We ran PBEsol on Al1 B1 Ca1 O6 Sn1 in R3 (remark: doubtful: the cell and its end members may not have kept one structure) and found that its energy of mixing from CaB2SnO6 and CaAl2SnO6 in the R-3 structure is 151.8 meV/atom.